Compound	Space group	Functional	ρ$_{calc}$ [g/cm3]	E$_{compound}$ − E$_{competing}$ phases [meV per atom]	Atomization energy per atom [eV per atom]	N(E$_{F}$) [per eV per atom]
Li$_{5}$FeN$_{2}$	P6/mmm	DFT (r2SCAN)	2.24	23	3.18	0.06